Within r2SCAN, Ba2 Ca1 O3 (No. 164) is found to have an elastic shear modulus of 42 GPa and an E-modulus of 108 GPa.

Be1 Hg4 S5 (No. 82) was studied in r2SCAN+rVV10, where its elastic shear modulus equals 20 GPa and its E-modulus equals 54 GPa.